Calculated properties

MgCd2S2Se in Imm2, at 2 GPa by DFT (r2SCAN) (remark: without LO-TO splitting) -> top zone-centre optical mode 353 cm⁻¹
CsCl-type CoAl by MACE-MPA-0 (machine-learned potential) (remark: without LO-TO splitting) -> top zone-centre optical mode 289 cm⁻¹
ordered GeS0.5Te0.5 in Pmn2_1 by r2SCAN+rVV10 (remark: without LO-TO splitting) -> top zone-centre optical mode 312 cm⁻¹
Y2Se3 in C2/m, biaxial ε∥ = -3%, (001) plane by hybrid DFT (HSE06) (remark: without LO-TO splitting) -> top zone-centre optical mode 238 cm⁻¹
PbCl4 in I-42m, under 1.5 GPa pressure by PET-OMat-S+D3(BJ) (machine-learned potential) (remark: without LO-TO splitting) -> top zone-centre optical mode 327 cm⁻¹
Ca3ZnO4 in Pm by DFT (r2SCAN) (remark: without LO-TO splitting) -> top zone-centre optical mode 519 cm⁻¹
SbRh3 in Pm-3m, biaxial ε∥ = +2.4%, (001) plane by PBEsol+SOC (remark: without LO-TO splitting) -> top zone-centre optical mode 228 cm⁻¹
SrZrPt2 in P4/mmm by PET-OMat-S (machine-learned potential) (remark: without LO-TO splitting) -> top zone-centre optical mode 181 cm⁻¹
Ca2SrSn2O7 in I4/mmm by DFT (r2SCAN) (remark: without LO-TO splitting) -> top zone-centre optical mode 739 cm⁻¹
W3Fe5 in P4/mmm by hybrid DFT (HSE06) (remark: without LO-TO splitting) -> top zone-centre optical mode 319 cm⁻¹
Cu3Au-type MnPt3, biaxial ε∥ = +2%, (111) plane by MACE-MPA-0 (machine-learned potential) (remark: without LO-TO splitting) -> top zone-centre optical mode 188 cm⁻¹
Rb2TeS2 in Cmc2_1 by DFT-PBEsol (remark: without LO-TO splitting) -> top zone-centre optical mode 317 cm⁻¹
W3S8O in Cmmm, under 4 GPa pressure by DFT (r2SCAN) (remark: without LO-TO splitting) -> top zone-centre optical mode 553 cm⁻¹
ordered In0.8Al0.2P0.4Sb0.6 in R3m by BEEF-vdW (remark: without LO-TO splitting) -> top zone-centre optical mode 405 cm⁻¹
Ag2ZnF4 in I-4 by SevenNet-0 (machine-learned potential) (remark: without LO-TO splitting) -> top zone-centre optical mode 432 cm⁻¹
Mg2CdHgZn2Te6 in P2, biaxial ε∥ = +2.4%, (001) plane by hybrid DFT (HSE06) (remark: without LO-TO splitting) -> top zone-centre optical mode 255 cm⁻¹